Computed values

an O vacancy holding one H in amorphous In-Ga-Zn oxide (In:Ga:Zn = 4:1:1) (Fermi level at the conduction band minimum, against ½O2 and ½H2) was studied in HSE06 (relaxed in HSE06) (remark: a learned potential made the glass; not checked against measurements; some of its traps are shallow in r2SCAN, and may ionise in a larger cell), where its site-to-site standard deviation of the formation energy in charge state -1 equals 0.49 eV.
vapor-phase W(CO)3 splitting into neutral W(CO)2 and CO fragments was studied in PBE0-D3(BJ)//ωB97X-D3(BJ) (remark: not checked against measurements), where its bond dissociation energy (BDE) at 0 K equals 2.98 eV.
Within r2SCAN ΔSCF on HSE06 geometries, an O atom (bonded to 1 Ga at 1.88 Å, 1 Zn at 1.99 Å and 1 In at 2.17 Å; 4.3 Å into the amorphous InGa3Zn2O8 from the interface) in a stack of a-Al2O3-coated a-InGa3Zn2O8 (remark: atoms' shifts narrowly missed their lab check; one small model of the interface) is found to have a ΔE_B(O 1s) referenced to the average line position inside the a-InGa3Zn2O8 layer of -0.44 eV.
Within PBE0-D3(BJ)/SMD//B3LYP-D4 with no outer waters, the aqueous conversion of [Cd(HO2)2(H2O)4] (octahedral, singlet, ligand bound by 2 O, protonated at O ×2) to [Cd(HO2)2(H2O)3] (square pyramidal, singlet, ligand bound by 2 O, protonated at O ×2) (balanced by liquid water; ligand, in any protonation state: peroxide) (remark: not checked against measurements) is found to have a ΔG⦵ at 25 °C of -10.0 kJ/mol.
Within r2SCAN, an O atom (bonded to 1 In, 1 Ga and 1 Zn at 1.79 to 2.10 Å) in InGaZnO4 in a low-density amorphous state at 5.53 g/cm³ (quenched, defect-free, sample ID 8) (remark: such values missed their lab check; a learned potential made the glass) is found to have a ¹⁷O C_Q of 4.12 MHz and a quadrupolar asymmetry parameter η_Q of 0.66.
A Zn atom (bonded to 4 O; 3.45 Å from the defect) at interstitial H (charge -1; as H on metal; nearest metals In at 1.8 Å, Ga at 2.4 Å, In at 2.6 Å, In at 3.2 Å and Zn at 3.4 Å) in amorphous mixed oxide of indium, gallium and zinc in the atomic proportions 2:1:1 was studied in LAK on r2SCAN geometries (remark: such values missed their lab check; a learned potential made the glass; usually not the lowest form at this charge; includes a lasting rearrangement of the glass), where its ⁶⁷Zn NQCC (C_Q) equals -27.6 MHz.
Within LDA, perovskite-type SrTiO3 in which barium replaces 1 of the strontium atoms in 4 formula units (coherent (001) film in the Pm phase at +3% in-plane strain) (remark: not checked against measurements; for one orientation of the dopants) is found to have an energy of the strained cell relative to the stress-free cell of 77.7 meV per formula unit and an average in-plane normal stress (positive in tension) of 6.3 GPa.
Within r2SCAN, an O atom (bonded to 4 In; 2.78 Å from the defect) at interstitial H (charge +1; as a hydroxyl; nearest metals In at 2.5 Å, In at 2.6 Å, In at 2.7 Å, In at 2.7 Å and In at 2.7 Å) in amorphous In2O3 (a-In2O3) (remark: such values missed their lab check; a learned potential made the glass) is found to have a ¹⁷O C_Q of -2.73 MHz and a quadrupolar asymmetry parameter η_Q of 0.71.
Reacted MoO2Cl2 (split into ClMoO2 (on O and Ru) and Cl (on Ru)) on O(2×2)/Ru(0001) surface with hcp-site O at 1/4 ML coverage (adsorbed at an areal density of 0.99/nm²) was studied in r2SCAN on r2SCAN+rVV10 geometries (remark: other products may be lower), where its electron work function (EWF) with adsorbate equals 5.52 eV.
an unsupported 4-cation-layer (101) slab cleaved from ferroelectric o-Hf0.5Zr0.5O2 (Pca21) ((1×2) slab polarized along c, alternating planes of hafnium and zirconium, 1 O²⁻ per 74 Å² cell taken from the negative face and placed on the positive face) was studied in r2SCAN+rVV10 (remark: not checked against measurements; it may have no barrier to the lower form; only metastable), where its interlayer relaxation between cation layers 1 and 2 relative to the bulk (numbered from the positive polar surface) equals -16.8 %, its interlayer relaxation between cation layers 2 and 3 relative to the bulk (numbered from the positive polar surface) equals 7.9 % and its interlayer relaxation between cation layers 3 and 4 relative to the bulk (numbered from the positive polar surface) equals -9.6 %.
Within r2SCAN+rVV10//rev-vdW-DF2, MoOCl2* → MoOCl* + Cl* on the Mo/N-terminated β-Mo2N(001) surface (remark: this method puts whole depositions too far uphill) is found to have a ΔE of reaction with adsorbates at infinite separation of -0.56 eV.
The removal of one surface atom as SiCl3(g) on initially bare Si0.5Ge0.5(100), with buckled dimers (p(2×2)), after adsorbing 6.5 HCl per nm² (lateral cell area of 1.23 nm²) was studied in r2SCAN+rVV10 (remark: not checked against measurements; a rebuilt layer, which a real surface needn't reach; an upper bound; one random arrangement of the alloy), where its energy of removal at the most favourable site found, using surface ligands where any are needed equals 2.89 eV.